Calculated properties

compound	symmetry	case	theory	remark	result
Ag	Fm$\bar{3}$m, #225	isolated [110] wire in vacuum, 0.78 nm in diameter,, 8-atom repeat unit	DFT (r2SCAN)	-	mean change in bond length on relaxing from the ideal cut -1.5 %; largest distance between nuclei across the wire 6.0 Å
perovskite BaTiO3 with 1 Ga for Ti and 1 F for O in 8 formula units	-	lowest arrangement found, stress-free, space group Cm	r²SCAN+rVV10	not checked against measurements	share of O in the valence band edge 0.99; share of Ti in the conduction band edge 0.92; share of O in the conduction band edge 0.06
gaseous GeOBr	-	name: bromooxogermanium	CCSD(T)//ωB97X-D3(BJ)	not checked against measurements	vertical ionization energy 10.13 eV; adiabatic ionization energy (the cation is rearranged) 8.90 eV; vertical electron affinity 3.17 eV; adiabatic electron affinity 3.61 eV; anion vertical detachment energy 3.94 eV
SiHI$_2$(ads) → SiHI(ads) + I(ads) on the Cu(111) surface	-	-	harmonic transition-state theory on optB88-vdW//rev-vdW-DF2	the same calculation in rev-vdW-DF2 missed its lab check on barriers; no saddle, as the path falls straight to the products; a reactant or product has no intact minimum	log10 of the backward rate constant in s⁻¹ (300 °C, per site at unit coverages) 11.1
perovskite SrTiO3 with 1 Zn for Sr in 4 formula units	-	stress-free, space group Pm, pseudocubic axes a ≤ b ≤ c	PBEsol on r²SCAN+rVV10 geometries	not checked against measurements	mean Born effective charge of Ti along a 6.85 e; mean Born effective charge of Ti along b 6.40 e; mean Born effective charge of Ti along c 5.29 e; mean Born effective charge of O along a -3.10 e; mean Born effective charge of O along b -2.96 e; mean Born effective charge of O along c -2.63 e
gas-phase reaction HCl + SiF(OSiH3)3 → HF + SiCl(OSiH3)3	-	second reactant: a molecular model of a fluoride; surface modeled: silica	CCSD(T)//ωB97X-D3(BJ)	not checked against measurements	reaction enthalpy at 298 K 54.6 kJ/mol
BH$_3$* → BH$_2$* + H* on Ru(0001) precovered with 11.8 F/nm²	-	simulation cell of 1.02 nm² in the surface plane	rev-vdW-DF2	this method missed its lab check on clean surfaces' barriers; the barrier may be too high, as the path starts above the reactants' lowest state	activation barrier from the adsorbed reactant 1.15 eV; reverse activation barrier from the separately adsorbed products 0.67 eV; energy of the transition state less that on the clean surface, both relative to the gas 2.44 eV
outward diffusion of Cl at the Al-terminated θ-CuAl2(001) surface	-	1.4 Cl atoms/nm², from its most stable site 2.15 to 4.3 Å deep to that up to 2.15 Å deep	r²SCAN+rVV10 + harmonic transition-state theory on rescaled rev-vdW-DF2 geometries and vibrations	not checked against measurements; metastable, as a structure with a displaced host atom lies lower	log10 of the rate constant in s⁻¹ (200 °C) 5.6; log10 of the rate constant in s⁻¹ (300 °C) 6.9; log10 of the rate constant in s⁻¹ (400 °C) 7.7
alpha-GaN	-	ruthenium incorporated on the gallium sublattice (Ru$_{\mathrm{Ga}}$), ground-state structure at each charge state q	DD-r²SCAN	not checked against measurements	relaxation volume (charge +1, Fermi level at the valence band top) 2.8 Å³; relaxation volume (charge +1, Fermi level at the conduction band bottom) 8.8 Å³; slope of the formation energy with tensile biaxial strain in the (001) plane (charge +1, Fermi level at the valence band top) -99 meV/%; slope of the formation energy with tensile strain under uniaxial stress along [100] (charge +1, Fermi level at the valence band top) -33 meV/%
Be-alloyed rock-salt MgO containing 2 Be in place of Mg per 16 formula units	-	one quasi-random cell, (111) film clamped to the lattice of NbN, space group P1, pseudocubic axes a ≤ b ≤ c, single domain at 0 K and fixed strain	r²SCAN+rVV10 with PBEsol's Born charges and ε∞	not checked against measurements; r2SCAN+rVV10 misses the rise in permittivity seen in real (Be,Mg)O films	permittivity between fields of ±1 MV/cm (normal to the film) 12.2; polarization induced by 1 MV/cm (normal to the film, in the stiffer sense) 0.99 μC/cm²; energy density stored at 1 MV/cm (normal to the film, in the stiffer sense) 0.49 J/cm³
GaAs(100)-(2×2), ending in As dimers with one H each	-	surface As atom (bonded to 2 Ga and As; level with the surface's top heavy atom; one of 4 alike)	r²SCAN+rVV10	-	bond length As-Ga 2.46 Å; bond length As-As 2.49 Å
elementary step *Mo((CH$_3$)$_3$CN)(N(CH$_3$)$_2$) → *Mo(N(CH$_3$)$_2$) + *(CH$_3$)$_3$CN over Mo(111)	-	-	r²SCAN+rVV10//rev-vdW-DF2	this method puts whole depositions too far uphill	reaction energy (each species adsorbed separately) 0.49 eV
a-SiO$_2$ (4.1 OH/nm²)	-	reaction [C5H7O2]* + MoF6 → F* + [C5H7O2]MoF5* at a full inhibitor layer of acetylacetone (enol) (bound by Hacac → C5H7O2* + H*; 0.7 per nm²), lateral cell area: 1.45 nm²	rev-vdW-DF2//r²SCAN+rVV10	not checked against measurements; a product has no bond to the surface, and might desorb; one patch of a glass that a learned potential made; other bonds change too; the slab has a lower form	reaction energy (from the separated reactants to the adsorbed products) -0.84 eV
H2O2 adsorbed on Si0.5Ge0.5(100)-(2×1), with one H on each dimer atom	-	coverage 0.82 per nm², reacted: split into 2 × OH (on Si), 1 O-O bond opened	r²SCAN+rVV10	not checked against measurements; one random arrangement of the alloy; other products may be lower	reactive adsorption energy from the gas (negative if exothermic) -5.35 eV
wurtzite AlN doped with 33.3% La on the cation sites	-	(0001) growth plane, +2% biaxial strain, disorder represented by a single quasi-random Al$_{32}$La$_{16}$N$_{48}$ supercell	DFT (PBEsol)	not checked against measurements	static permittivity perpendicular to c (at fixed strain) 16.99; static permittivity along c (at fixed strain) 19.54
interstitial hydrogen in amorphous indium gallium zinc oxide (In:Ga:Zn = 1:1:2)	-	mean over 3 sites with 1 In + 1 Ga + 1 Zn around the hydroxyl's O, Fermi level at the conduction band minimum, against ½H2	hybrid DFT (HSE06)	a learned potential made the glass; not checked against measurements	formation energy (charge +1) -0.63 eV
Y3Ag3Ga8	Immm	r2SCAN structure, axes a < b < c	LAK + Boltzmann transport with a constant mean free path	not checked against measurements	transverse orbital magnetoresistance Δρ/ρ (averaged over three axes, with field times mean free path at 100 T nm) 4.1 %; transverse orbital magnetoresistance Δρ/ρ (averaged over three axes, with field times mean free path at 1000 T nm) 83 %; longitudinal orbital magnetoresistance Δρ/ρ (averaged over three axes, with field times mean free path at 100 T nm) 1.9 %; longitudinal orbital magnetoresistance Δρ/ρ (averaged over three axes, with field times mean free path at 1000 T nm) 29 %
ionization equilibrium [Zn(OH)(H$_2$O)$_5$]⁺ ⇌ H⁺ + [Zn(OH)$_2$(H$_2$O)$_3$] + H$_2$O in aqueous media	-	-	ωB97M-V/SMD//B3LYP-D4 with no outer waters and a literature proton hydration energy	this method missed its lab check; the method's mean absolute error on like measurements is 4.1 log units	pKa at 25 °C 7.3; standard Gibbs energy of reaction at 25 °C 41.8 kJ/mol
amorphous InGaZnO4	-	O atom (bonded to 3 In; 2.87 Å from the defect) at an O vacancy holding two H (charge 0; as two H on metals; the missing O was bonded to 2 In and 1 Ga; nearest metals In at 2.0 Å, Ga at 2.0 Å, In at 2.9 Å, Ga at 3.6 Å and Ga at 3.9 Å)	LAK on r²SCAN geometries	such values missed their lab check; a learned potential made the glass; includes a lasting rearrangement of the glass; the sign means little, as η is near 1	quadrupole coupling C_Q of ¹⁷O -4.43 MHz
CH$_3$N(CH$_3$)NH* → N(CH$_3$)$_2$* + NH* on TaN(10$\bar{1}$1) (ε phase, N-term.)	-	-	RPBE//rev-vdW-DF2	not checked against measurements	reaction energy (each species adsorbed separately) -2.76 eV
the gas-phase reaction Ti(CH3)2Cp2 → Ti(CH2)Cp2 + CH4	-	-	r²SCAN+rVV10//PBE0-D3(BJ)	the same calculation in ωB97M-V missed its lab check on main-group barriers	activation enthalpy at 298 K (one step) 119.7 kJ/mol
In$_2$O$_3$(111) (bixbyite, Ia-3, fluorinated surface, 3.4 F/nm²)	-	reaction InCl2* + F* + SiCl4(g) → InCl3* + SiFCl3(g) at a top In atom (originally bonded to 3 O and 3 F), lateral cell area of 1.78 nm²	rev-vdW-DF2//r²SCAN+rVV10	not checked against measurements; a state may be metastable	reaction energy of the ligand's uptake -0.76 eV
Pca2_1 Hf$_{0.5}$Zr$_{0.5}$O$_2$:(Al,Ce) with 6.25% Al and 3.12% Ce on the cation sublattice and 1.56% charge-compensating V_O on the O sublattice	-	zero pressure, single Zr$_{15}$Hf$_{14}$Al$_2$CeO$_{63}$ SQS realization, uniform (no nucleation or domain walls) switching through the tetragonal phase	DFT (r2SCAN)	the same calculation in r2SCAN+rVV10 missed its lab check; the tetragonal structure is distorted; real films switch at far lower fields	intrinsic coercive field from the path's steepest slope (forward) 10.3 MV/cm; intrinsic coercive field from the path's steepest slope (backward) 9.2 MV/cm
gaseous GaMe(CH2SiMe3)	-	name: methyl(trimethylsilylmethyl)gallium	ωB97M-V//ωB97X-D3(BJ)	not checked against measurements	adiabatic ionization energy 5.58 eV
reaction Hf(Cp)* + H* → Hf* + CpH* on Si-terminated HfSi(210) (axes b < c < a)	-	-	harmonic transition-state theory on RPBE//rev-vdW-DF2	only an estimate, as no saddle converged	log10 of the forward rate constant in s⁻¹ (200 °C, per site at unit coverages) -20.4; log10 of the forward rate constant in s⁻¹ (300 °C, per site at unit coverages) -14.6; log10 of the forward rate constant in s⁻¹ (400 °C, per site at unit coverages) -10.6; log10 of the backward rate constant in s⁻¹ (300 °C, per site at unit coverages) 8.2
single gas-phase pair of neutral S and Cr atoms	-	most stable electronic state found within the spin-unrestricted approach	scalar-relativistic PBE0	unlike r2SCAN's	net number of unpaired spins (0.4 Å apart) 0.00; net number of unpaired spins (1 Å apart) 4; net number of unpaired spins (1.4 Å apart) 2
zinc-blende AlAs	-	silicon interstitial defect (Si$_{\mathrm{i}}$), 1×10²⁰ cm⁻³ of defects in the +2 charge state, neglecting phonon-carrier scattering	HSE06 (partly with r²SCAN force constants) + T-matrix and Boltzmann transport	the same calculation in r2SCAN missed its lab check on dopants that give free carriers; the defect's scattering is probably a little low	reduction of the lattice thermal conductivity at 300 K 72 %; added thermal resistivity at 300 K 26 m K/kW
gas-phase ion-pair formation e⁻ + AsH(NMe2) → AsH⁻ + NMe2⁺ + e⁻	-	-	CCSD(T)//ωB97X-D3(BJ)	not checked against measurements; a ground state's spin is unsure; the ion is taken intact, though it has a lower isomer	thermochemical threshold energy at 0 K 10.24 eV
gas-phase reaction AlH2(MeCp) → AlH2 + MeCp	-	-	r²SCAN+rVV10//PBE0-D3(BJ)	not checked against measurements	reaction enthalpy at 298 K 320.5 kJ/mol
hydroxylated α-Al2O3(0001), with 15.3 bridging OH per nm²	-	C atom (in a molecule with no bond to the surface; bonded to H and 2 O) of intact adsorbed HCOOH, coverage 0.73 per nm²	PBEsol ΔSCF on r²SCAN+rVV10 geometries	less sure, as electrons probably drifted into a level that the hole pulls down	core-level C 1s binding energy (from the vacuum level of the adsorbate-free surface, calibrated to one measured line) 293.44 eV
c-Si	-	substitutional arsenic (As$_{\mathrm{Si}}$), 1×10²⁰ cm⁻³ of defects in the +1 charge state, neglecting phonon-carrier scattering	PBEsol (partly with r²SCAN force constants) + T-matrix and Boltzmann transport	the same calculation in r2SCAN missed its lab check on dopants that give free carriers	reduction of the lattice thermal conductivity at 300 K 35 %; added thermal resistivity at 300 K 4.1 m K/kW
ligand detachment step on RuAl(100) with Al termination (Ru(CH3C(CH2)CH3)Cl3* → RuCl3* + CH3C(CH2)CH3*)	-	-	harmonic transition-state theory on RPBE//rev-vdW-DF2	only an estimate, as no saddle converged	log10 of the forward rate constant in s⁻¹ (200 °C) 7.4; log10 of the forward rate constant in s⁻¹ (300 °C) 8.8; log10 of the forward rate constant in s⁻¹ (400 °C) 9.8